Simulation summary

CaSc4B4ON2 (P-3m1), spin-orbit: if heavy; r2SCAN meta-GGA; r2SCAN electron-phonon resistivity at 300 K in the lowest-resistivity direction, including any SOC correction: 28.41 micro-ohm cm; r2SCAN electrical resistivity anisotropy ratio (max/min, including any SOC correction): 333.58; phonon contribution to the resistivity at 77 K from Ziman's formula with the r2SCAN functional and any spin-orbit coupling (SOC) correction: 1.55 micro-ohm cm; r2SCAN phonon-limited temperature coefficient of resistivity α at 300 K with any correction for spin-orbit coupling: 0.499 % per K; Drude relaxation time at 300 K (r2SCAN, with any spin-orbit correction): 16.8 fs; ħω_p (r2SCAN, incl. any SOC correction): 2.61 eV
ScZr3CN3 (Pm-3m), spin-orbit: if heavy; r2SCAN meta-GGA; r2SCAN electron-phonon resistivity at 300 K in the lowest-resistivity direction, including any SOC correction: 12.96 micro-ohm cm; r2SCAN electrical resistivity anisotropy ratio (max/min, including any SOC correction): 1.00; phonon contribution to the resistivity at 77 K from Ziman's formula with the r2SCAN functional and any spin-orbit coupling (SOC) correction: 0.73 micro-ohm cm; temperature coefficient of resistivity (TCR) due to electron-phonon scattering at 300 K: 0.482 % per K; Drude relaxation time at 300 K (r2SCAN, with any spin-orbit correction): 10.2 fs; ħω_p (r2SCAN, incl. any SOC correction): 6.08 eV
D022 NbGa3, spin-orbit: if heavy; r2SCAN meta-GGA; r2SCAN electron-phonon resistivity at 300 K in the lowest-resistivity direction, including any SOC correction: 24.76 micro-ohm cm; r2SCAN electrical resistivity anisotropy ratio (max/min, including any SOC correction): 1.06; phonon contribution to the resistivity at 77 K from Ziman's formula with the r2SCAN functional and any spin-orbit coupling (SOC) correction: 3.05 micro-ohm cm; r2SCAN phonon-limited temperature coefficient of resistivity α at 300 K with any correction for spin-orbit coupling: 0.379 % per K; Drude relaxation time at 300 K (r2SCAN, with any spin-orbit correction): 42.6 fs; ħω_p (r2SCAN, incl. any SOC correction): 2.13 eV
Sc2B2Se (R-3m), spin-orbit: if heavy; r2SCAN meta-GGA; r2SCAN electron-phonon resistivity at 300 K in the lowest-resistivity direction, including any SOC correction: 24.00 micro-ohm cm; r2SCAN electrical resistivity anisotropy ratio (max/min, including any SOC correction): 1.31; electron-phonon resistivity at 77 K in the Ziman approximation: 1.20 micro-ohm cm; r2SCAN phonon-limited temperature coefficient of resistivity α at 300 K with any correction for spin-orbit coupling: 0.494 % per K; Drude relaxation time at 300 K (r2SCAN, with any spin-orbit correction): 15.8 fs; ħω_p (r2SCAN, incl. any SOC correction): 3.45 eV
ScNbB4 (Immm), spin-orbit: if heavy; r2SCAN meta-GGA; r2SCAN electron-phonon resistivity at 300 K in the lowest-resistivity direction, including any SOC correction: 7.61 micro-ohm cm; r2SCAN electrical resistivity anisotropy ratio (max/min, including any SOC correction): 1.10; phonon contribution to the resistivity at 77 K from Ziman's formula with the r2SCAN functional and any spin-orbit coupling (SOC) correction: 0.41 micro-ohm cm; r2SCAN phonon-limited temperature coefficient of resistivity α at 300 K with any correction for spin-orbit coupling: 0.511 % per K; Drude relaxation time at 300 K (r2SCAN, with any spin-orbit correction): 34.1 fs; ħω_p (r2SCAN, incl. any SOC correction): 4.24 eV
Zr2TiB6 (P6/mmm); r2SCAN meta-GGA; r2SCAN electron-phonon resistivity at 300 K in the lowest-resistivity direction, including any SOC correction: 5.78 micro-ohm cm
Sc3RuC4 (C2/m), spin-orbit: if heavy; r2SCAN meta-GGA; r2SCAN electron-phonon resistivity at 300 K in the lowest-resistivity direction, including any SOC correction: 25.15 micro-ohm cm; r2SCAN electrical resistivity anisotropy ratio (max/min, including any SOC correction): 3.54; phonon contribution to the resistivity at 77 K from Ziman's formula with the r2SCAN functional and any spin-orbit coupling (SOC) correction: 4.47 micro-ohm cm; r2SCAN phonon-limited temperature coefficient of resistivity α at 300 K with any correction for spin-orbit coupling: 0.438 % per K; Drude relaxation time at 300 K (r2SCAN, with any spin-orbit correction): 14.2 fs; ħω_p (r2SCAN, incl. any SOC correction): 2.74 eV
YRhAl5 (P4/mmm), spin-orbit: if heavy; r2SCAN meta-GGA; r2SCAN electron-phonon resistivity at 300 K in the lowest-resistivity direction, including any SOC correction: 9.31 micro-ohm cm; r2SCAN electrical resistivity anisotropy ratio (max/min, including any SOC correction): 2.13; phonon contribution to the resistivity at 77 K from Ziman's formula with the r2SCAN functional and any spin-orbit coupling (SOC) correction: 1.28 micro-ohm cm; r2SCAN phonon-limited temperature coefficient of resistivity α at 300 K with any correction for spin-orbit coupling: 0.386 % per K; Drude relaxation time at 300 K (r2SCAN, with any spin-orbit correction): 17.7 fs; ħω_p (r2SCAN, incl. any SOC correction): 4.94 eV